DFT results

Crystal	Case	Theory	Remark	Shortest pseudocubic lattice parameter [Å]	Intermediate edge length of the pseudocubic cell [Å]	Maximum pseudocubic lattice parameter [Å]
polar Pca2₁ phase of Hf₀.₅Zr₀.₅O₂ with 3.12 cat.% Mg and compensating vacancies on 1.56% of O sites	in-plane cell vectors of the polar phase's (111) plane scaled by -2% biaxial strain, own orientation of lowest energy, one special quasi-random Zr₁₆Hf₁₅MgO₆₃ cell	r2SCAN+rVV10	not checked against measurements	5.013	5.042	5.196
tetragonal HfO₂:Ce (P42/nmc, Ce at 3.12% of cations)	zero pressure, one Hf₃₁CeO₆₄ SQS	LDA	-	5.015	5.015	5.109
polar orthorhombic (Pca21) ZrO2 with Sr on 3.12% of the cation sites and compensating vacancies on 1.56% of the O sites	clamped to the polar phase's (111) plane at -2% biaxial strain, in its own lowest orientation, one quasi-random Zr31SrO63 cell	r2SCAN+rVV10	not checked against measurements	5.030	5.072	5.237
non-polar orthorhombic (Pbcn) HfO2 with Zr on 25% of the cation sites, with the dopants filling adjacent cation planes in turn, normal to the polar phase's b axis	stress-free, Hf24Zr8O64 cell	LDA	-	4.907	5.146	5.629
monoclinic (P21/c) Hf0.5Zr0.5O2 with Lu on 12.5% of the cation sites and Nb on 12.5% of the cation sites	stress-free, one quasi-random Hf12Zr12Lu4Nb4O64 cell	PBEsol	not checked against measurements	5.112	5.198	5.283
monoclinic (P21/c) HfO₂ where Ta occupies 3.12% of the cation sites and N occupies 1.56% of the anion sites	zero pressure, one Hf₃₁TaO₆₃N SQS	r2SCAN+rVV10	not checked against measurements	5.088	5.176	5.264
HfO₂:La (6.25 cat%) in the monoclinic P21/c phase with compensating V_O on 1.56% of sites	in-plane cell vectors of the polar phase's (001) plane scaled by +2% biaxial strain, own orientation of lowest energy, one special quasi-random Hf₃₀La₂O₆₃ cell	LDA	not checked against measurements	5.101	5.103	5.315
Ba-substituted Pbca Hf₀.₅Zr₀.₅O₂ (antipolar orthorhombic), Ba/(all cations) = 6.25%, compensating O vacancy site fraction = 3.12%	zero pressure, one Hf₁₅Zr₁₅Ba₂O₆₂ SQS	r2SCAN+rVV10	not checked against measurements	5.008	5.129	5.287
tetragonal ZrO₂:Zn,Mo (P42/nmc, 3.12% Zn and 3.12% Mo relative to all cations)	zero pressure, one Zr₃₀ZnMoO₆₄ SQS	HSE06	not checked against measurements	5.075	5.076	5.210
Zn-substituted Pbca Hf₀.₅Zr₀.₅O₂ (antipolar orthorhombic), Zn/(all cations) = 3.12%, compensating O vacancy site fraction = 1.56%	zero pressure, one Zr₁₆Hf₁₅ZnO₆₃ SQS	r2SCAN+rVV10	not checked against measurements	5.010	5.078	5.233
monoclinic (P21/c) Hf0.5Zr0.5O2 with Al on 12.5% of the cation sites and compensating vacancies on 3.12% of the O sites	stress-free, one quasi-random Hf14Zr14Al4O62 cell	r2SCAN	not checked against measurements	5.070	5.173	5.261
tetragonal (P42/nmc) ZrO₂:Y with Y at a cation-site fraction of 6.25% and compensating V_O at an O-site fraction of 1.56%	in-plane cell vectors of the polar phase's (001) plane scaled by +2% biaxial strain, own orientation of lowest energy, one special quasi-random Zr₃₀Y₂O₆₃ cell	LDA	not checked against measurements; the tetragonal cell is distorted, and is tetragonal only on average	5.040	5.132	5.325
ZrO₂:Fe (18.8 cat%) in the monoclinic P21/c phase with compensating V_O on 4.69% of sites	zero pressure, one Zr₂₆Fe₆O₆₁ SQS	PBEsol	not checked against measurements; an electronic state is unsure	5.121	5.146	5.288
tetragonal (P42/nmc) Hf₀.₅Zr₀.₅O₂:Cr with Cr at a cation-site fraction of 12.5% and compensating V_O at an O-site fraction of 3.12%	zero pressure, one Hf₁₄Zr₁₄Cr₄O₆₂ SQS	r2SCAN	not checked against measurements; the tetragonal cell is distorted, and is tetragonal only on average	5.052	5.075	5.154
tetragonal Hf₀.₂₅Zr₀.₇₅O₂:Ce (P42/nmc, Ce at 6.25% of cations)	zero pressure, one Zr₂₃Hf₇Ce₂O₆₄ SQS	LDA	-	5.045	5.051	5.120
Mg-substituted Pbca ZrO₂ (antipolar orthorhombic), Mg/(all cations) = 3.12%, compensating O vacancy site fraction = 1.56%	in-plane cell vectors of the polar phase's (001) plane scaled by -3% biaxial strain, own orientation of lowest energy, one special quasi-random Zr₃₁MgO₆₃ cell	LDA	not checked against measurements	4.864	5.047	5.254
tetragonal (P42/nmc) ZrO₂:Ca with Ca at a cation-site fraction of 3.12% and compensating V_O at an O-site fraction of 1.56%	in-plane cell vectors of the polar phase's (111) plane scaled by -3% biaxial strain, own orientation of lowest energy, one special quasi-random Zr₃₁CaO₆₃ cell	LDA	not checked against measurements; the tetragonal cell is distorted, and is tetragonal only on average	5.025	5.054	5.093
Si:ZrO₂ (monoclinic P21/c, 12.5% cation substitution, dopants clustered on adjacent sites)	no applied stress or strain, modeled with a Zr₂₈Si₄O₆₄ cell	HSE06	not checked against measurements	5.097	5.107	5.369
polar orthorhombic Hf₀.₅Zr₀.₅O₂ with Ce substituting for 6.25% of the cations	in-plane cell vectors of the polar phase's (001) plane scaled by 0% biaxial strain, own orientation of lowest energy, one special quasi-random Hf₁₅Zr₁₅Ce₂O₆₄ cell	LDA	not checked against measurements	5.025	5.043	5.215
Hf₀.₅Zr₀.₅O₂:Er (6.25 cat%) in the monoclinic P21/c phase with compensating V_O on 1.56% of sites	in-plane cell vectors of the polar phase's (111) plane scaled by 0% biaxial strain, own orientation of lowest energy, one special quasi-random Hf₁₅Zr₁₅Er₂O₆₃ cell	r2SCAN+rVV10	not checked against measurements; the monoclinic phase is strongly distorted	5.097	5.184	5.372
tetragonal (P42/nmc) ZrO2 with Nd on 18.8% of the cation sites and compensating vacancies on 4.69% of the O sites	stress-free, one quasi-random Zr26Nd6O61 cell	r2SCAN	not checked against measurements; the tetragonal cell is distorted, and is tetragonal only on average; nearer to cubic than to tetragonal	5.192	5.202	5.216
antipolar orthorhombic (Pbca) HfO2 with B on 12.5% of the cation sites and compensating vacancies on 3.12% of the O sites	stress-free, one quasi-random Hf28B4O62 cell	LDA	not checked against measurements	4.959	5.019	5.141
orthorhombic antipolar ZrO₂ (space group No. 61, Pbca) containing yttrium on 6.25% and tantalum on 6.25% of its cation sites	in-plane cell vectors of the polar phase's (001) plane scaled by 0% biaxial strain, own orientation of lowest energy, one special quasi-random Zr₂₈Y₂Ta₂O₆₄ cell	PBEsol	not checked against measurements	5.033	5.059	5.260
antipolar orthorhombic (Pbca) ZrO2 with Ge on 6.25% of the cation sites, with the dopants filling adjacent cation planes in turn, normal to the polar phase's c axis	no applied stress or strain, modeled with a Zr₃₀Ge₂O₆₄ cell	PBEsol	not checked against measurements	5.007	5.059	5.226
Gd,Ce-codoped t-ZrO₂ (P42/nmc) with 6.25% Gd and 3.12% Ce on the cation sublattice and 1.56% of O sites vacant for charge compensation	zero pressure, one Zr₂₉Gd₂CeO₆₃ SQS	r2SCAN+rVV10	not checked against measurements	5.118	5.128	5.188
polar Pca2₁ phase of Hf₀.₅Zr₀.₅O₂ with 6.25 cat.% Gd and compensating vacancies on 1.56% of O sites	in-plane cell vectors of the polar phase's (001) plane scaled by 0% biaxial strain, own orientation of lowest energy, one special quasi-random Hf₁₅Zr₁₅Gd₂O₆₃ cell	r2SCAN+rVV10	not checked against measurements	5.058	5.095	5.269
polar Pca2₁ phase of ZrO₂ with 6.25 cat.% Al and compensating vacancies on 1.56% of O sites	in-plane cell vectors of the polar phase's (001) plane scaled by +2% biaxial strain, own orientation of lowest energy, one special quasi-random Zr₃₀Al₂O₆₃ cell	PBEsol	not checked against measurements	4.972	5.134	5.345
monoclinic (P21/c) HfO2 with Mg on 3.12% of the cation sites and compensating vacancies on 1.56% of the O sites	clamped to the polar phase's (001) plane at -3% biaxial strain, in its own lowest orientation, one quasi-random Hf31MgO63 cell	PBEsol	not checked against measurements	4.865	5.064	5.391
P21/c-phase HfO₂ with an uncompensated oxygen-vacancy concentration of 1.56% of oxygen sites	no applied stress or strain, modeled with a Hf₃₂O₆₃ cell	HSE06	not checked against measurements	5.126	5.174	5.297
tetragonal (P42/nmc) HfO₂:Y with Y at a cation-site fraction of 12.5% and compensating V_O at an O-site fraction of 3.12%	in-plane cell vectors of the polar phase's (111) plane scaled by 0% biaxial strain, own orientation of lowest energy, one special quasi-random Hf₂₈Y₄O₆₂ cell	r2SCAN+rVV10	not checked against measurements; the tetragonal cell is distorted, and is tetragonal only on average	5.115	5.119	5.120
polar orthorhombic HfO₂ (space group Pca2₁)	coherent with the (011) plane of the polar phase at -3% biaxial strain, in its own most stable orientation	r2SCAN	not checked against measurements	5.040	5.046	5.089
Ba-doped Pbcn HfO₂ (3.12 cat.% Ba) with compensating O vacancies on 1.56% of O sites	zero pressure, one Hf₃₁BaO₆₃ SQS	r2SCAN+rVV10	not checked against measurements	4.927	5.216	5.693